Calculated properties

- CHN(CH)CHCHN(a) → CHN(C)CHCHN(a) + H(a) on CoSi₂(110)-Co/Si: harmonic transition-state theory on rev-vdW-DF2 (remark: this method missed its lab check on barriers) log10 of the forward rate constant in s⁻¹ (200 °C) 4.5, log10 of the forward rate constant in s⁻¹ (300 °C) 6.0, log10 of the forward rate constant in s⁻¹ (400 °C) 7.1
- amorphous oxide with a metal composition of In:Ga:Zn = 3:2:1, Ga atom (bonded to 5 O; 3.67 Å from the defect) at an O vacancy (charge 0; the missing O was bonded to 2 In, 1 Ga and 1 Zn; nearest metals Zn at 1.5 Å, Ga at 1.7 Å, In at 2.2 Å, In at 2.7 Å and In at 3.2 Å): r²SCAN (remark: such values missed their lab check; a learned potential made the glass) quadrupole coupling C_Q of ⁷¹Ga 24.7 MHz, field-gradient asymmetry η 0.59
- rhombohedral InGaZnO₄ (R3m) with As substituting for 11.1% of the Zn (1.4×10²¹ dopants per cm³), crystal with Ga and Zn in separate layers, periodic array of neutral dopants, at the undoped r2SCAN lattice, site symmetry 1, no spin-orbit coupling: TASK on r2SCAN geometries (remark: the same calculation in HSE06 missed its lab check; another form is close in energy, and other methods may prefer it) calculated change in the band gap on doping (between the host-like band edges) 0.115 eV
- amorphous Ga-Zn oxide (Ga:Zn = 1:1), O atom (bonded to 2 Ga and 2 Zn; 3.49 Å from the defect) at interstitial H (charge +1; as a hydroxyl; nearest metals Zn at 2.3 Å, Ga at 2.6 Å, Ga at 2.6 Å, Zn at 2.6 Å and Zn at 2.7 Å): r²SCAN (remark: not checked against measurements; a learned potential made the glass; without the cell's charged background, about 0.2 eV higher per unit of positive charge; with the core hole its sign may differ) initial-state O 1s binding-energy shift (relative to its element's mean in the defect-free film) 0.52 eV, initial-state O 1s binding-energy shift (relative to the same atom without the defect) 0.26 eV
- HZO (HfZrO₄) [Pc, No. 7], H–Ti complex (Hᵢ–Ti(Hf)), polar orthorhombic phase, Hf and Zr in alternate (001) planes, charge 0, spin 1/2, about C1 symmetry, nucleus: O with 1 Hf at 2.03 Å, 1 Zr at 2.12 Å, 1 H at 2.14 Å and 1 Ti at 2.15 Å, 2.15 Å from the atom with the most spin: DD-PBE0 on HSE06 geometries isotropic ¹⁷O hyperfine coupling a 2.39 MHz, axial ¹⁷O hyperfine coupling b (A∥ = a + 2b) -1.38 MHz, quadrupole coupling eQVzz/h of ¹⁷O 1.64 MHz, net spin on the atom (in its Voronoi cell) 0.009 electrons
- Al occupying Si sites at the (211) twin boundary of C11b MoSi₂, substituting on the most compressed Si site, one solute atom per 0.85 nm²: r²SCAN (remark: not checked against measurements) segregation energy from a substitutional site in bulk MoSi2 (negative if bound) 0.28 eV
- reaction cyclo[CH(SiH)CHCHCHCH]* → cyclo[CH(Si)CHCHCHCH]* + H* on Si-terminated Mo₅Si₃(110): harmonic transition-state theory on rev-vdW-DF2 (remark: this method missed its lab check on barriers) log10 of the forward rate constant in s⁻¹ (200 °C) 8.0, log10 of the forward rate constant in s⁻¹ (300 °C) 8.8, log10 of the forward rate constant in s⁻¹ (400 °C) 9.4, log10 of the backward rate constant in s⁻¹ (300 °C, per site at unit coverages) 6.8
- bare monoclinic HfO2(-111), reaction AlMe2(OiPr) → AlMe(OiPr)* + Me* (dissociative adsorption), 1.31 nm² cell: transition-state theory on rev-vdW-DF2//r2SCAN+rVV10 (remark: r2SCAN+rVV10 missed its lab check on barriers; a lower path may exist) log10 of the rate constant of crossing the barrier in s⁻¹ (from the adsorbed state, 100 °C) 4.5, log10 of the rate constant of crossing the barrier in s⁻¹ (from the adsorbed state, 200 °C) 6.2, log10 of the rate constant of crossing the barrier in s⁻¹ (from the adsorbed state, 300 °C) 7.4, log10 of the rate constant of crossing the barrier in s⁻¹ (from the adsorbed state, 400 °C) 8.2
- amorphous oxide with a metal composition of In:Ga:Zn = 3:1:1, In atom (neighbours O at 2.11, 2.15, 2.18, 2.21 and 2.36 Å; H at 1.84 Å; nearest metal Ga at 3.14 Å; 1.84 Å from the defect) at an O vacancy with one H 3.6 Å away (charge -1; as H on metal; the missing O was bonded to 3 In; the metals nearest to the vacant site are Ga at 1.7 Å, In at 1.7 Å, In at 2.3 Å, In at 3.1 Å and In at 3.1 Å): HSE06 on r2SCAN geometries (remark: such values missed their lab check, which had only other elements; a learned potential made the glass; it may ionize in a larger cell; metals trap two of the electrons, and in HSE06 such forms are almost never as stable as charge +1) quadrupole coupling C_Q of ¹¹⁵In 274 MHz, field-gradient asymmetry η 0.83
- amorphous In-Ga-Zn oxide (In:Ga:Zn = 1:4:1), O atom (bonded to 1 In, 2 Ga and 1 Zn; 3.12 Å from the defect) at interstitial H (charge -1; as H on metal; nearest metals In at 1.8 Å, Ga at 2.2 Å, Ga at 2.5 Å, Ga at 2.7 Å and In at 2.8 Å): HSE06 on r2SCAN geometries (remark: such values missed their lab check; a learned potential made the glass; usually not the lowest form at this charge; includes a lasting rearrangement of the glass) quadrupole coupling C_Q of ¹⁷O 2.99 MHz
- reaction Sc(acac)3* → Sc(acac)2* + acac* on Al/Sc-terminated Al3Sc(111) precovered with 6.9 H per nm², 2.03 nm² cell, acac: acetylacetonate: harmonic transition-state theory on optB88-vdW//rev-vdW-DF2 (remark: the same calculation in rev-vdW-DF2 missed its lab check on clean surfaces' barriers; the search may have missed a lower arrangement of the layer; DFT didn't follow the whole path; may be too fast, as any rise to the separated fragments isn't counted) log10 of the forward rate constant in s⁻¹ (200 °C) 1.2, log10 of the forward rate constant in s⁻¹ (300 °C) 3.4, log10 of the forward rate constant in s⁻¹ (400 °C) 5.0, log10 of the reaction probability per collision from the gas (300 °C, if the layer doesn't block it) 0.0
- wurtzite GaN with Ca on 4.17% of the cation sites and Ge on 4.17% of the cation sites, stress-free, one quasi-random Ga44Ca2Ge2N48 cell, single domain: r2SCAN+rVV10 clamped-ion piezoelectric constant e33 -0.85 C/m², internal-strain part of the piezoelectric constant e33 1.66 C/m², clamped-ion elastic constant C33 445 GPa
- Ta [P42/mnm], C migration by the interstitial mechanism, in the fastest direction, nearly isotropic, under 1 bar each of CH4 and H2, as if the solution stayed dilute and no compound formed: RPBE + harmonic transition-state theory on rescaled r2SCAN geometries and vibrations (remark: the same calculation in r2SCAN missed its lab check on diffusivities; beyond the dilute limit, so only a formal value) log10 of the permeability in atoms/(m s) (100 °C) 10.2, log10 of the permeability in atoms/(m s) (400 °C) 18.0, log10 of the permeability in atoms/(m s) (800 °C) 21.8
- Ga-Zn-O in the amorphous phase (Ga:Zn at. ratio 2:1), O atom (bonded to 2 Ga and 1 Zn; 3.06 Å from the defect) at an O vacancy with one H 3.5 Å away (charge -1; as H on metal; the missing O was bonded to 2 Ga and 1 Zn; the metals nearest to the vacant site are Ga at 1.3 Å, Ga at 1.8 Å, Zn at 2.1 Å, Ga at 3.2 Å and Ga at 3.5 Å): LAK on r2SCAN geometries (remark: such values missed their lab check; a learned potential made the glass; metals trap two of the electrons) quadrupole coupling C_Q of ¹⁷O 5.23 MHz
- rutile germanium dioxide [P4₂/mnm, No. 136], Ir replacing Ge (IrGe), charge +1, spin 1, about D2h symmetry, nucleus: O with 2 Ge at 1.91 Å and 1 Ir at 1.92 Å, 1.92 Å from the atom with the most spin, mean of 2 alike: HSE06 principal ¹⁷O hyperfine value (smallest in size) 1.39 MHz, principal ¹⁷O hyperfine value (middle in size) 7.50 MHz, principal ¹⁷O hyperfine value (largest in size) -19.0 MHz, core-polarization part of the isotropic ¹⁷O hyperfine coupling 7.94 MHz
- AlAs [F-43m], interstitial H at the As core of the 30° Shockley partial, Burgers vector 1/6⟨112⟩, line along ⟨110⟩, glide plane (111), core structure: glide set, with its core atoms paired along the line, one defect per 16.1 Å of line: r²SCAN (remark: this method missed its lab check in Si; includes the potential of a charged line, which depends on the cell) binding energy to the dislocation (positive if they attract, Fermi level 0.69 eV above the valence band) 1.21 eV, binding energy to the dislocation (positive if they attract, Fermi level 1.05 eV above the valence band) 1.45 eV
- gaseous GeH2(vinyl), name: dihydrido(vinyl)germanium: binary-encounter-Bethe (BEB) theory on G0W0 levels//ωB97X-D3(BJ) (remark: not checked against measurements) total electron-impact ionization cross section at 70 eV 9.91 Å², total electron-impact ionization cross section at 100 eV 9.30 Å², total electron-impact ionization cross section at 200 eV 7.00 Å², total electron-impact ionization cross section at 500 eV 3.95 Å², total electron-impact ionization cross section at 1000 eV 2.35 Å²
- surface step Al(CH₃)₂Cl(ads) → Al(CH₃)Cl(ads) + CH₃(ads) on Al/Co-terminated CoAl(110) with a preadsorbed CH₃ coverage of 6.6 nm⁻², 0.91 nm² cell: r2SCAN+rVV10//rev-vdW-DF2 (remark: the same calculation in rev-vdW-DF2 missed its lab check on clean surfaces' barriers; the barrier may be too high, as the path starts above the reactants' lowest state; the saddle has no imaginary mode on a rigid slab; the energy of spin polarization is rev-vdW-DF2's; the slab's lower magnetic state isn't used) energy of the transition state relative to the gas-phase reactant 0.09 eV, energy of the transition state less that on the clean surface, both relative to the gas 1.72 eV
- uncovered (111) face of aluminum, O atom (bonded to H and C, and to Al of the surface) of intact adsorbed hexafluoroacetylacetone (enol), coverage 0.91 per nm²: r2SCAN+rVV10 bond length O-H 0.97 Å, bond length O-C 1.50 Å, bond length O-Al (to the surface) 2.01 Å, height above the adsorbate-free surface's top heavy atom 2.2 Å
- (010) YF₃, reaction YBr2* + F* + SiBr4(g) → YBr3* + SiFBr3(g) at a top Y atom (originally bonded to 8 F), 1.66 nm² cell: HSE06-D3(BJ)//r2SCAN+rVV10 (remark: not checked against measurements) reaction energy of the ligand's uptake -0.46 eV
- Si2ON2 [Cmc21], interstitial Na: DD-RSH-CAM (remark: this charge state isn't settled) distance from the Na atom to its nearest neighbour, O (charge -1) 2.32 Å
- amorphous oxide with a metal composition of In:Ga:Zn = 5:1:3, Zn atom (neighbours O at 1.90, 1.97 and 1.99 Å; H at 1.66 Å; nearest metal Zn at 2.63 Å; 1.66 Å from the defect) at an O vacancy holding one H (charge +1; as H on metal; the missing O was bonded to 2 In and 2 Zn; nearest metals Zn at 1.8 Å, In at 2.2 Å, In at 2.2 Å, Zn at 2.9 Å and Zn at 3.5 Å): LAK ΔSCF on r2SCAN geometries (remark: not checked against measurements; a learned potential made the glass; without the cell's charged background, about 0.2 eV higher per unit of positive charge) core-level Zn 2p binding-energy shift (relative to its element's mean in the defect-free film) 0.38 eV
- Si etch reaction in which HF₂⁻(aq) accompanied by NH₄⁺(aq) cleaves the Si-Si bond of the model cluster SiHF₂-SiH₃, 3 further explicit waters, etchant at 1 mol/L, its parts already together, associative path: PBE0-D3(BJ)/SMD//B3LYP-D4 (remark: this method missed its lab check; the change with temperature is unreliable) log10 of the Eyring rate per bond in s⁻¹ (80 °C, 1 mol/L of preassociated etchant) 1.3
- Cd_In-substituted γ-InSe (R3m) at an Cd fraction of 6.25% on the In site, 1.1×10²¹ cm⁻³, bulk layered crystal, periodic array of neutral dopants, site beside 3 Se and 1 In (in its layer's lower half, along z), at the undoped r2SCAN+rVV10 lattice, site symmetry 3m, no spin-orbit coupling: r2SCAN on r2SCAN+rVV10 geometries (remark: not checked against measurements) calculated band gap of the undoped host 0.810 eV